Calculated properties

MACE-MPA-0 (machine-learned potential) run on CdZnSeTe in I4̄m2 finished: E_f = -0.56 eV/atom
r²SCAN run on Ta₄InTe₄Se₄ in F4̄3m finished: E_f = -0.66 eV/atom
PET-MAD-S 1.6 (machine-learned potential) run on In₃AlP₂N₂ in Ima2 finished: E_f = -0.29 eV/atom
PET-MAD-S 1.6 (machine-learned potential) run on Au₂SnSe₃ in Imm2 finished: E_f = -0.10 eV/atom
GGA-PBE run on magnesium sulfide (MgS) in P6₃mc finished: E_f = -1.42 eV/atom; vs experiment: MgS (niningerite, Fm-3m): formation enthalpy = -348 kJ/mol (298.15 K)
SevenNet-l3i5 (machine-learned potential) run on NbZrO₄ in Pmn2₁ finished: E_f = -2.81 eV/atom
GGA-PBEsol run on Fe₂PtPd in Pmmm finished: E_f = -0.12 eV/atom
r²SCAN run on PtBi₄ in P4/nbm (remark: doubtful: it includes the strain energy of another functional's geometry) finished: E_f = -0.07 eV/atom
TPSS run on Ni₃Ag₃GaBi in Pmm2 (remark: doubtful: it includes the strain energy of another functional's geometry) finished: E_f = 0.15 eV/atom
MACE-MPA-0 (machine-learned potential) run on MgSnZn₂O₄ in Cm finished: E_f = -1.66 eV/atom
GGA-PBE run on AlBi2FeO6 in R3 finished: E_f = -1.51 eV/atom
PBEsol+D3 run on corundum-type indium sulfide (remark: doubtful: it includes the strain energy of another functional's geometry) finished: E_f = -0.74 eV/atom; vs experiment: In2S3 (SOL-A): formation enthalpy = -85 kcal/mol (298 K)
LDA run on In2AlGaS6 in P-6m2 (remark: doubtful: it includes the strain energy of another functional's geometry) finished: E_f = -0.86 eV/atom
r²SCAN run on In₂GaAlO₆ in P6̄m2 finished: E_f = -2.26 eV/atom
PET-OMat-S (machine-learned potential) run on delafossite copper tantalum nitride finished: E_f = -0.60 eV/atom
GGA-PBEsol run on TaWCr2P4 in Amm2 finished: E_f = -0.63 eV/atom
GGA-PBE run on PbLa₂TiO₆ in R3̄ finished: E_f = -2.79 eV/atom
GGA-PBEsol run on NbPt2Te6 in C2/m finished: E_f = -0.30 eV/atom
MACE-MPA-0 (machine-learned potential) run on FeCoNi in Amm2 finished: E_f = 0.02 eV/atom
LDA run on high quartz (silica) finished: E_f = -3.02 eV/atom; vs experiment: SiO2 (amorphous): formation enthalpy = -903.49 kJ/mol (298.15 K)
RPBE+D3 run on Si3Sb4 in P31c (remark: doubtful: it includes the strain energy of another functional's geometry) finished: E_f = 0.34 eV/atom
GGA-PBEsol run on tungsten ditelluride (WTe₂), 2D sheet finished: E_f = -0.09 eV/atom
PBE+D3(BJ) run on Na₃AuI₄ in R3̄m finished: E_f = -1.20 eV/atom
LAK run on HfScW₂Mo₂ in Imm2 (remark: doubtful: it includes the strain energy of another functional's geometry) finished: E_f = 0.00 eV/atom
GGA-PBEsol run on Ga₅P₂As₃ in R3m finished: E_f = -0.34 eV/atom
GGA-PBE run on CdCoAl4 in Pmma (remark: doubtful: it includes the strain energy of another functional's geometry) finished: E_f = -0.18 eV/atom
MACE-MPA-0 (machine-learned potential) run on LaYH₂O₄ in Pm finished: E_f = -2.77 eV/atom
LDA run on BaSrW₂O₈ in I4̄ finished: E_f = -3.05 eV/atom
GGA-PBEsol run on WMoSe6 in P21 finished: E_f = -0.05 eV/atom
MACE-MPA-0+D3(BJ) (machine-learned potential) run on NaLaZr₂O₆ in I4̄2m finished: E_f = -3.34 eV/atom
RPBE+D3 run on Ga₃SbN₄ in Cm (remark: doubtful: it includes the strain energy of another functional's geometry) finished: E_f = 0.09 eV/atom
GGA-PBEsol run on Bi₂TiAlO₆ in Fm3̄m finished: E_f = -2.12 eV/atom